- layered hexagonal (held flat) AlN with Ca on 8.33% of the cation sites and Hf on 8.33% of the cation sites, clamped to the wurtzite phase's (0001) plane at -1% biaxial strain, one quasi-random Al40Ca4Hf4N48 cell: r²SCAN+rVV10 mean Bader net atomic charge on aluminum 2.52 e, mean Bader net atomic charge on calcium 1.35 e, mean Bader net atomic charge on hafnium 2.34 e, mean Bader net atomic charge on nitrogen -2.40 e
- P21/c HfO<sub>2</sub> with 9.38% of the cations replaced by Al and 9.38% by V, stress-free, one quasi-random Hf26Al3V3O64 cell: r²SCAN+rVV10 mean Bader net atomic charge on aluminum 2.59 e, mean Bader net atomic charge on hafnium 2.72 e, mean Bader net atomic charge on vanadium 2.36 e, mean Bader net atomic charge on oxygen -1.34 e
- rock salt Al0.75Sc0.25N with As on 2.08% of the anion sites, stress-free, one quasi-random Al36Sc12N47As cell: r²SCAN+rVV10 mean Bader net atomic charge on aluminum 2.52 e, mean Bader net atomic charge on scandium 1.89 e, mean Bader net atomic charge on nitrogen -2.37 e, mean Bader net atomic charge on arsenic -2.26 e
- zinc blende Al<sub>0.67</sub>Sc<sub>0.33</sub>N co-doped with 4.17% Zn and 4.17% Hf on the cation sites, stress-free, one quasi-random Al28Sc16Hf2Zn2N48 cell: r²SCAN+rVV10 mean Bader net atomic charge on aluminum 2.48 e, mean Bader net atomic charge on scandium 1.86 e, mean Bader net atomic charge on zinc 1.05 e, mean Bader net atomic charge on hafnium 2.29 e, mean Bader net atomic charge on nitrogen -2.21 e
- layered hexagonal AlN co-doped with 12.5 cat% Li and 25 cat% Hf, held flat, stress-free, one quasi-random Al30Hf12Li6N48 cell: r²SCAN+rVV10 mean Bader net atomic charge on aluminum 2.51 e, mean Bader net atomic charge on lithium 0.88 e, mean Bader net atomic charge on hafnium 2.34 e, mean Bader net atomic charge on nitrogen -2.27 e
- rock salt Al0.75Sc0.25N with Mg on 4.17% of the cation sites and Zr on 4.17% of the cation sites, stress-free, one quasi-random Al32Sc12Zr2Mg2N48 cell: r²SCAN+rVV10 mean Bader net atomic charge on aluminum 2.52 e, mean Bader net atomic charge on scandium 1.89 e, mean Bader net atomic charge on magnesium 1.71 e, mean Bader net atomic charge on zirconium 2.39 e, mean Bader net atomic charge on nitrogen -2.33 e
- layered hexagonal AlN co-doped with 8.33 cat% Ca and 8.33 cat% Zr, held flat, clamped to the wurtzite phase's (0001) plane at 0% biaxial strain, one quasi-random Al40Ca4Zr4N48 cell: r²SCAN+rVV10 mean Bader net atomic charge on aluminum 2.51 e, mean Bader net atomic charge on calcium 1.36 e, mean Bader net atomic charge on zirconium 2.31 e, mean Bader net atomic charge on nitrogen -2.40 e
- rock salt AlN with P on 4.17% of the anion sites, stress-free, Al48P2N46 cell: r²SCAN+rVV10 mean Bader net atomic charge on aluminum 2.54 e, mean Bader net atomic charge on nitrogen -2.54 e, mean Bader net atomic charge on phosphorus -2.50 e
- non-polar orthorhombic (Pbcn) Hf0.5Zr0.5O2 with Al on 12.5% of the cation sites and Mo on 6.25% of the cation sites, stress-free, one quasi-random Hf13Zr13Al4Mo2O64 cell: r²SCAN+rVV10 mean Bader net atomic charge on aluminum 2.60 e, mean Bader net atomic charge on hafnium 2.73 e, mean Bader net atomic charge on zirconium 2.69 e, mean Bader net atomic charge on molybdenum 2.88 e, mean Bader net atomic charge on oxygen -1.35 e
- rock salt Al0.75Sc0.25N with As on 4.17% of the anion sites, stress-free, one quasi-random Al36Sc12N46As2 cell: r²SCAN+rVV10 mean Bader net atomic charge on aluminum 2.51 e, mean Bader net atomic charge on scandium 1.90 e, mean Bader net atomic charge on nitrogen -2.36 e, mean Bader net atomic charge on arsenic -2.29 e
- zinc blende AlN co-doped with 4.17% Ga and 4.17% La on the cation sites, stress-free, one quasi-random Al44Ga2La2N48 cell: r²SCAN+rVV10 mean Bader net atomic charge on aluminum 2.49 e, mean Bader net atomic charge on lanthanum 1.79 e, mean Bader net atomic charge on gallium 1.62 e, mean Bader net atomic charge on nitrogen -2.42 e
- zinc blende AlN co-doped with 16.7% In and 16.7% La on the cation sites, stress-free, one quasi-random Al32In8La8N48 cell: r²SCAN+rVV10 mean Bader net atomic charge on aluminum 2.48 e, mean Bader net atomic charge on lanthanum 1.80 e, mean Bader net atomic charge on indium 1.48 e, mean Bader net atomic charge on nitrogen -2.20 e
- zinc blende AlN co-doped with 4.17% B and 4.17% Lu on the cation sites, stress-free, one quasi-random Al44B2Lu2N48 cell: r²SCAN+rVV10 mean Bader net atomic charge on aluminum 2.49 e, mean Bader net atomic charge on lutetium 1.90 e, mean Bader net atomic charge on boron 2.15 e, mean Bader net atomic charge on nitrogen -2.45 e